Calculated properties

r²SCAN+D3(BJ)-ATM run on Nb-Ru-Pd compound Nb₂RuPd₅ (Pbam) finished: density of states within about 0.4 eV of the Fermi level = 0.591 states/eV per atom
DFT (PBEsol) run on In₈P₃As₅ (R3m), neutral O interstitial defect (Oᵢ), 48-atom cell, from the pure elements finished: defect formation energy = -1.53 eV
vdW-DF-cx run on Sr2O5I (C2), (100) surface, 13.6 Å film (remark: doubtful: the cells may differ in a second way, such as a distortion that only some of them made, so their differences needn't come from the stated change) finished: work function = 3.38 eV
r2SCAN meta-GGA run on calcium nickel oxide (CaNi₄O₈) (R-3m), N on the O site (N_O) (site 1 of 2), 1 in 16 finished: net spin moment of the cell = 3 μB, largest spin moment on one atom = 1.633 μB
WC run on K-Sr-Bi compound KSrBi (P6₃/mmc), (10-10) slab, 5.1 Å film finished: surface energy = 0.85 J/m2
r2SCAN meta-GGA run on Ta-Cu-Pd compound Ta₆CuPd₃ (Amm2) finished: density of states within about 0.4 eV of the Fermi level = 0.672 states/eV per atom, energy of mixing from Ta3Pd2 and Ta3Cu2 in the I4/mmm structure = -12.54 meV/atom
r2SCAN meta-GGA run on Au-Ag-In compound Au₂Ag₁₂In₅ (C2/m) finished: density of states within about 0.4 eV of the Fermi level = 0.267 states/eV per atom
r2SCAN meta-GGA run on barium gold indium oxide (Ba₂AuInO₄) (P4/mmm), neutral Ba vacancy (V_Ba), 32-atom cell, from the pure elements finished: defect formation energy = 7.57 eV
HSE06 hybrid DFT run on potassium copper telluride (KCuTe) (P6₃/mmc), neutral native Te interstitial (Teᵢ), 24-atom cell (remark: doubtful) finished: calculated widest gap near the Fermi level = 0.899 eV
HSE06 hybrid DFT run on PdNiSb (F-43m), (110) surface, 10.4 Å film finished: calculated band gap = 0.00 eV
SevenNet-0 (machine-learned potential) run on Sc-Pt-In compound ScPtIn₂ (C2/m), neutral O interstitial defect (Oᵢ), 32-atom cell, from the pure elements (remark: doubtful: it relaxed to a cell whose proportions differ from the given one's by over 8%) finished: defect formation energy = -2.16 eV
DFT-LDA run on cesium magnesium zinc arsenide (CsMg₂Zn₂As₃) (Pmmm) finished: calculated widest gap near the Fermi level = 0.754 eV, calculated gap between filled and empty levels = 0.754 eV
r2SCAN meta-GGA run on Pt-Ni compound Pt₂Ni₅ (C2/m), (100) slab, 11.9 Å film finished: net moment = 0.72 μB/atom
DFT (PBEsol) run on lanthanum copper phosphide (LaCu₂P₂) (P4/nmm), (100) slab, 8.4 Å film finished: density of states within about 0.2 eV of the Fermi level = 0.217 states/eV per atom
PET-OMat-S (machine-learned potential) run on WCoGe2Si2 (P4/mmm) finished: energy of formation = -0.01 eV/atom
r2SCAN meta-GGA run on lanthanum platinum nitride (La₂PtN₂) (I4/mmm), C on the N site (C_N), 1 in 10 finished: lattice constant a = 3.768 Å, lattice constant c = 12.74 Å, mean distance from the doped site to its nearest neighbour = 1.955 Å, change in volume per atom = 1.167 %